First-principles data

PBEsol run on Fe2Pd8Ni (space group C2/m) finished: net moment = 0.87 μB per atom
PET-OMAD-S (machine-learned potential) run on In₃GaTe₄ (space group #47), -0.8% uniaxial deformation along [010] finished: volume = 27.9 Å³ per atom
PBEsol+D3(BJ) run on NaGaBi (space group #12), strained +3.6% in shear between [100] and [010] finished: density of states within about 0.2 eV of the Fermi level = 0.107 states/eV per atom
v2-sregTM run on FeCo₃Pt₄Ni₆ (space group #6) finished: computed band gap = 0.00 eV